Simulation summary

[r²SCAN] HoCu2Ge2 (I4/mmm), (103) surface, slab: large: energy of hydrogen adsorption with the regularized-restored SCAN (r²SCAN) functional = 0.074 eV, CO adsorption energy (r2SCAN) = -0.86 eV, r2SCAN adsorption energy of H relative to that of CO = 0.93 eV
[r²SCAN] Pm₂InTe (Fm3̄m) (remark: 4f moments left out; the magnetic order is undecided): magnetic moment = 0.03 μB/atom
[r²SCAN] Co3Ni5 (Cmmm): maximum local moment m_max = 2.03 μB, saturation magnetic polarisation Js = 1.28 T, absolute spin polarisation at the Fermi level = 66 %, energy of the lowest non-ferromagnetic order relative to the ferromagnetic state = 96 meV per magnetic atom
[r²SCAN] ScHf₃N₂ (P3̄m1): elongation of the equilibrium crystal shape = 1.06, flatness of the minimum-surface-energy crystal shape = 1, weighted surface energy γ̄ (Wulff shape) = 1.701 J/m^2, formation energy of a 5 nm nanoparticle = -1.115 eV per atom, sphericity of the Wulff shape = 0.88
[r²SCAN] CaZn₂ (P6₃/mmc): mean E_vac for a set of vacancies = 0.96 eV
[the study of doping limits (r²SCAN+rVV10, against HSE06's band edges)] BiSc₃S₆ (P2₁/m): n-type doping limit below the CBM = 0.77 eV, p-type Fermi-level pinning energy above the valence-band maximum = 0.33 eV
[r²SCAN+rVV10] RuIn15As16 (I-43m) (remark: the magnetic order is undecided): magnetic moment = 0.03 μB/atom
[r²SCAN] Sc₅Au₂Sb (I4/mcm): volume = 21.9 A^3/atom